Computed values

Within ωB97M(2)//PBE0-D3(BJ), the gas-phase reaction Fe(MeCp)2 → Fe(MeCp) + MeCp (remark: not checked against measurements; far from the other functionals; a ground state's spin is unsure) is found to have a ΔH_diss(298 K) of the bond of 623.8 kJ mol⁻¹. The band of the symmetric N-H stretch of NH2 bonded to Mo (one mode per cell) at the reacting site after the step N-MoCl4* + NH3 → N-MoCl3(NH2)* + HCl (earlier: MoCl5 binds at N-H and loses Cl as HCl; one surface proton had also moved) on (0001) face of beta-Si3N4 carrying 6.0 NH2 sites and 6.0 NH sites per nm² (A_cell = 1.5 nm²) was studied in DFT (PBEsol) (remark: not checked against measurements; the product may have lower forms), where its I_IR per cell (E ⊥ surface) equals 4.0 km/mol. The reaction [C5H7O2]* + HfCl4 → Cl* + [C5H7O2]HfCl3* at a full inhibitor layer of acetylacetone (enol) (bound by Hacac → C5H7O2* + ½ H2; 3.4 per nm²), less one molecule per cell, on clean TiN (100) facet (A = 1.78 nm², P = 10 Pa) was studied in transition-state theory on optB88-vdW//r2SCAN+rVV10 (remark: not checked against measurements; from a constrained structure, not a true saddle; in the adsorbed product the ligand only bridges to the surface; the product can fall back, so it assumes a further step that takes 1 s; the top may be a constrained point on the way into the layer; with estimated vibrations), where its log10 of the net rate per site in s⁻¹ at 150 °C, ignoring competing reactions equals 2.3, its log10 of the net rate per site in s⁻¹ at 250 °C, ignoring competing reactions equals -0.6 and its log10 of the net rate per site in s⁻¹ at 350 °C, ignoring competing reactions equals -2.6. Within rev-vdW-DF2, the surface reaction acac(ads) + O(ads) → CH3C(O)CHC(CH2)O(ads) + OH(ads) on Pt(111) (acac: acetylacetonate) (remark: the barrier may be too low, as DFT didn't follow the whole path) is found to have a transition-state C–H bond length for the bond being broken of 1.59 Å, a transition-state H–O distance for the bond being formed of 1.10 Å, an abs(ν_imag) at the TS, rigid slab of 266 cm⁻¹, a net charge on the adsorbate at the saddle point (Bader partitioning) of -0.85 e and a zero-point vibrational energy correction to the forward reaction barrier of -0.11 eV.